La8NiGa2 in C2/m by r2SCAN → mean Bader charge (La) 0.65 e, mean Bader charge (Ni) -1.76 e, mean Bader charge (Ga) -1.73 e
BaEu₂PtO₅ in P-4b2, no. 117 by r2SCAN → mean Bader charge (Ba) 1.55 e, mean Bader charge (Eu) 1.96 e, mean Bader charge (Pt) 0.80 e, mean Bader charge (O) -1.26 e
LiPbNpO₅ in C2/c, no. 15 by r2SCAN → mean Bader charge (Li) 0.91 e, mean Bader charge (Pb) 1.49 e, mean Bader charge (Np) 2.93 e, mean Bader charge (O) -1.06 e
Cs₂CoRhS₄ in Fddd, no. 70 by r²SCAN+rVV10 → mean Bader charge (Cs) 0.82 e, mean Bader charge (Co) 0.83 e, mean Bader charge (Rh) 0.43 e, mean Bader charge (S) -0.72 e
LaNiAsO in P4/nmm, no. 129 by r2SCAN → mean Bader charge (La) 2.00 e, mean Bader charge (Ni) 0.03 e, mean Bader charge (As) -0.67 e, mean Bader charge (O) -1.35 e
Zr₂CO in C2/c, no. 15 by r2SCAN → mean Bader charge (Zr) 1.88 e, mean Bader charge (C) -2.24 e, mean Bader charge (O) -1.51 e
Co₅Al in C2/m, no. 12 by r2SCAN → mean Bader charge (Co) -0.37 e, mean Bader charge (Al) 1.86 e
SrPuI4 in C2/m by r²SCAN+rVV10 → mean Bader charge (Sr) 1.53 e, mean Bader charge (Pu) 1.43 e, mean Bader charge (I) -0.74 e
CaCu in P2₁/m, no. 11 by r2SCAN → mean Bader charge (Ca) 1.30 e, mean Bader charge (Cu) -1.30 e
RbCeCdTe3 in Cmcm by r²SCAN+rVV10 → mean Bader charge (Rb) 0.81 e, mean Bader charge (Ce) 1.70 e, mean Bader charge (Cd) 0.46 e, mean Bader charge (Te) -0.99 e
Na₄LaNp₃Se₈ in R-3m, no. 166 by r²SCAN+rVV10 → mean Bader charge (Na) 0.86 e, mean Bader charge (La) 1.82 e, mean Bader charge (Np) 1.79 e, mean Bader charge (Se) -1.33 e
Mo₂Be₃B₂ in C2/m, no. 12 by r2SCAN → mean Bader charge (Mo) -0.27 e, mean Bader charge (Be) 1.34 e, mean Bader charge (B) -1.74 e
α-CdSO₄ by r2SCAN → mean Bader charge (Cd) 1.49 e, mean Bader charge (S) 4.08 e, mean Bader charge (O) -1.39 e
Mg₃Bi in I4/mmm, no. 139 by r2SCAN → mean Bader charge (Mg) 0.90 e, mean Bader charge (Bi) -2.69 e
RbMnUTe₃ in P2₁/m, no. 11 by r²SCAN+rVV10 → mean Bader charge (Rb) 0.80 e, mean Bader charge (Mn) 0.84 e, mean Bader charge (U) 1.70 e, mean Bader charge (Te) -1.11 e
K₂C₂O₄·H₂O in C2/c, no. 15 by r2SCAN → mean Bader charge (K) 0.88 e, mean Bader charge (H) 0.63 e, mean Bader charge (C) 1.72 e, mean Bader charge (O) -1.29 e
Tb₆Mn₂₃ in Fm-3m, no. 225 by r2SCAN → mean Bader charge (Tb) 1.23 e, mean Bader charge (Mn) -0.31 e
FeRh₂Pt₉ in P4/mmm, no. 123 by r2SCAN → mean Bader charge (Fe) 1.06 e, mean Bader charge (Rh) 0.25 e, mean Bader charge (Pt) -0.17 e
C₂₀H₂₀Cl₁₄Hg₃N₄ in P-1, no. 2 by r²SCAN+rVV10 → mean Bader charge (N) -1.37 e, mean Bader charge (H) 0.23 e, mean Bader charge (Hg) 0.87 e, mean Bader charge (C) 0.24 e, mean Bader charge (Cl) -0.47 e
Ti₅MnGa₂ in I4/mmm, no. 139 by r2SCAN → mean Bader charge (Ti) 0.82 e, mean Bader charge (Mn) -1.64 e, mean Bader charge (Ga) -1.23 e
Cs₂FeTe₂ in Ibam, no. 72 by r²SCAN+rVV10 → mean Bader charge (Cs) 0.75 e, mean Bader charge (Fe) 0.69 e, mean Bader charge (Te) -1.10 e
Ba5Rh in Pmma by r2SCAN → mean Bader charge (Ba) 0.40 e, mean Bader charge (Rh) -1.99 e
SrIrAl₂ in Cmcm, no. 63 by r2SCAN → mean Bader charge (Sr) 1.35 e, mean Bader charge (Ir) -4.19 e, mean Bader charge (Al) 1.42 e
LaScTe₂ in R3m, no. 160 by r²SCAN+rVV10 → mean Bader charge (La) 1.24 e, mean Bader charge (Sc) 1.56 e, mean Bader charge (Te) -1.40 e